Calculated properties

Compound  Symmetry  System  Functional  Remark  Result
Ti2ZnN  Cmcm  (001) surface, 4.1 Å film  r²SCAN  -  surface energy σ 1.76 J m-2
CaScPt2Al(100)  #119  12.5 Å thick layer  r²SCAN  -  surface energy σ 1.19 J m-2
Zr2Ni2Ag  #127  -  SevenNet-l3i5 (machine-learned potential)  -  V/N 16.6 Å³ per atom
SrSnF6  P312  -  HSE  -  V/N 17.7 Å³ per atom
ScPdAg  #63  neutral silver antisite on the palladium site, 36-atom supercell  HSE  -  electronic density of states near the Fermi level (within about 0.4 eV) 0.376 states/eV per atom
arsenic(III) selenide (As2Se3)  #12  substitutional tantalum on the arsenic site (6-fold site), 1 out of 12  r2SCAN+D3(BJ)  -  energy of substitution -1.04 eV
CrPd4  #87  -  GGA-PBEsol  not the ground state  V/N 14.3 Å³ per atom
NbIr2(001)  #141  12.0 Å thick layer  r²SCAN  -  surface energy σ 3.04 J m-2